First-principles data

Ba5Cu2S6 (space group Pbam, No. 55) by r2SCAN+rVV10 → electron density of states mass 0.51 m_e, effective density of conduction states at 300 K 9.2e+18 per cm³, distance to the next conduction band 0.20 eV, hole mass 2.5 m_e, hole density of states mass 2.7 m_e, effective density of valence states at 300 K 1.1e+20 per cm³
Sr3CoNb2O9 (space group C2/m) by r2SCAN+U → field gradient Vzz (Co) 10.9 ×10²¹ V/m², field gradient's asymmetry (Co) 0.10, quadrupole coupling size (Co) 110 MHz, highest NQR line (Co) 23.6 MHz, field gradient Vzz (Nb) 1.07 ×10²¹ V/m², field gradient's asymmetry (Nb) 0.35
MgMnNa2O4 (space group P2/m, No. 10) by r2SCAN+U → mean spins with what they induce (Mn) 3 μB
Cr8MoTa3 (space group P3m1, No. 156) by r²SCAN → states at the Fermi level per eV per atom of its element (Ta 5d) 0.67, states at the Fermi level per eV per atom of its element (Mo 4d) 1.25, states at the Fermi level per eV per atom of its element (Cr 3d) 1.00
InSe6Ta3 (space group P6_3/mcm, No. 193) by r2SCAN+rVV10 → elastic constant (C11) 140 GPa, elastic constant (C12) 37.9 GPa, elastic constant (C13) 5.4 GPa, elastic constant (C33) 24.3 GPa, elastic constant (C44) 13.4 GPa
Ca5MgZn2 (space group I4/mcm, No. 140) by r²SCAN → formation energy -0.1 eV/atom
AgBaGa (space group C2/m, No. 12) by r²SCAN → nearest neighbours (Ga–Ga) 2.56 Å, nearest neighbours (Ag–Ga) 2.70 Å, nearest neighbours (Ba–Ag) 3.31 Å
F6InPd (space group P-1, No. 2) by r²SCAN → elastic constant (C44) 46.7 GPa, elastic constant (C55) 35.8 GPa, elastic constant (C66) 28.5 GPa, elastic constant (C14) 19.6 GPa, elastic constant (C15) -0.1 GPa, elastic constant (C16) 3.8 GPa